Computed values

Calculations on the N–Sn complex (NO–SnHf) in baddeleyite-type HfO₂ (charge +2, spin 1/2, on the O site with 3 Hf at a mean 2.08 Å, about C1 symmetry, nucleus: Hf with 7 O at 2.05 to 2.26 Å, 3.06 Å from the atom with the most spin) with HSE06 (remark: the isotropic part lacks core polarization) yield a ¹⁷⁷Hf HFC principal value Aii (lowest in magnitude) of 14.8 MHz, a hafnium-177 hyperfine interaction tensor eigenvalue with the middle absolute value of 14.9 MHz and a ¹⁷⁷Hf principal hyperfine coupling constant (largest in magnitude) of 19.3 MHz.